First-principles data

Formula & Symmetry & Functional & Result \\
\hline
Al5Fe6Mn & #65 & r2SCAN meta-GGA & mean Bader charge on manganese atoms 0.25 e; mean Bader charge on iron atoms -1.21 e; mean Bader charge on aluminum atoms 1.40 e \\
C9H4Br3N & #14 & r2SCAN+rVV10 & mean Bader charge on carbon atoms 0.11 e; mean Bader charge on hydrogen atoms 0.10 e; mean Bader charge on nitrogen atoms -1.27 e; mean Bader charge on bromine atoms -0.06 e \\
PbZnP2O7 & P21/c & r2SCAN meta-GGA & mean Bader charge on lead atoms 1.57 e; mean Bader charge on zinc atoms 1.44 e; mean Bader charge on phosphorus atoms 3.87 e; mean Bader charge on oxygen atoms -1.54 e \\
InAg3Sr4 & #25 & r2SCAN meta-GGA & mean Bader charge on strontium atoms 1.28 e; mean Bader charge on silver atoms -1.28 e; mean Bader charge on indium atoms -1.29 e \\
SnAu3Mg2Sr3 & #38 & r2SCAN meta-GGA & mean Bader charge on strontium atoms 1.35 e; mean Bader charge on magnesium atoms 1.32 e; mean Bader charge on gold atoms -1.97 e; mean Bader charge on tin atoms -0.78 e \\
ZnSr2H6 & #164 & r2SCAN meta-GGA & mean Bader charge on strontium atoms 1.47 e; mean Bader charge on zinc atoms 0.78 e; mean Bader charge on hydrogen atoms -0.62 e \\
CeLaCs2S4 & #164 & r2SCAN+rVV10 & mean Bader charge on cesium atoms 0.78 e; mean Bader charge on lanthanum atoms 1.92 e; mean Bader charge on cerium atoms 1.89 e; mean Bader charge on sulfur atoms -1.35 e \\
Cu4Mg3Y2 & #12 & r2SCAN meta-GGA & mean Bader charge on yttrium atoms 1.46 e; mean Bader charge on magnesium atoms 1.38 e; mean Bader charge on copper atoms -1.77 e \\
LaCuW2O8 & P-1 & r2SCAN meta-GGA & mean Bader charge on lanthanum atoms 2.32 e; mean Bader charge on copper atoms 0.79 e; mean Bader charge on tungsten atoms 3.07 e; mean Bader charge on oxygen atoms -1.16 e \\
BiPO4 & P21/m & r2SCAN meta-GGA & mean Bader charge on bismuth atoms 2.16 e; mean Bader charge on phosphorus atoms 3.87 e; mean Bader charge on oxygen atoms -1.51 e \\
In3Tl4NaBr8 & #166 & r2SCAN+rVV10 & mean Bader charge on sodium atoms 0.89 e; mean Bader charge on thallium atoms 0.66 e; mean Bader charge on indium atoms 0.72 e; mean Bader charge on bromine atoms -0.71 e \\
triclinic H3BO3 & P-1 & r2SCAN+rVV10 & mean Bader charge on hydrogen atoms 0.66 e; mean Bader charge on boron atoms 2.43 e; mean Bader charge on oxygen atoms -1.47 e \\
Na4Br3Cl & Pm-3m & r2SCAN+rVV10 & mean Bader charge on sodium atoms 0.87 e; mean Bader charge on bromine atoms -0.87 e; mean Bader charge on chlorine atoms -0.90 e \\
Fe3Mn & #139 & r2SCAN meta-GGA & mean Bader charge on manganese atoms 0.26 e; mean Bader charge on iron atoms -0.09 e \\
NH4N2SO2F5 & #11 & r2SCAN+rVV10 & mean Bader charge on nitrogen atoms -0.35 e; mean Bader charge on hydrogen atoms 0.51 e; mean Bader charge on sulfur atoms 3.60 e; mean Bader charge on oxygen atoms -0.57 e; mean Bader charge on fluorine atoms -0.69 e \\
La2GeSi3 & #44 & r2SCAN meta-GGA & mean Bader charge on lanthanum atoms 1.44 e; mean Bader charge on germanium atoms -0.88 e; mean Bader charge on silicon atoms -0.67 e \\
Sn4Rh2Sr & #62 & r2SCAN meta-GGA & mean Bader charge on strontium atoms 1.30 e; mean Bader charge on rhodium atoms -1.02 e; mean Bader charge on tin atoms 0.19 e \\
CuSrGe & #44 & r2SCAN meta-GGA & mean Bader charge on strontium atoms 1.33 e; mean Bader charge on copper atoms -0.39 e; mean Bader charge on germanium atoms -0.94 e \\
K3Rb3Se4S2 & #189 & r2SCAN+rVV10 & mean Bader charge on rubidium atoms 0.78 e; mean Bader charge on potassium atoms 0.81 e; mean Bader charge on selenium atoms -0.79 e; mean Bader charge on sulfur atoms -0.81 e \\
BaZn9Al2 & I41/amd & r2SCAN meta-GGA & mean Bader charge on barium atoms 1.16 e; mean Bader charge on zinc atoms -0.29 e; mean Bader charge on aluminum atoms 0.74 e \\
Zn4CuNi3 & #139 & r2SCAN meta-GGA & mean Bader charge on nickel atoms -0.24 e; mean Bader charge on copper atoms -0.12 e; mean Bader charge on zinc atoms 0.21 e \\
SnSr4Si3 & #25 & r2SCAN meta-GGA & mean Bader charge on strontium atoms 1.31 e; mean Bader charge on tin atoms -1.21 e; mean Bader charge on silicon atoms -1.34 e \\
Ru3Gd2Ge5 & #72 & r2SCAN meta-GGA & mean Bader charge on gadolinium atoms 1.60 e; mean Bader charge on ruthenium atoms -0.72 e; mean Bader charge on germanium atoms -0.21 e \\
CoCa2F7 & #62 & r2SCAN+U & mean Bader charge on calcium atoms 1.71 e; mean Bader charge on cobalt atoms 2.01 e; mean Bader charge on fluorine atoms -0.78 e \\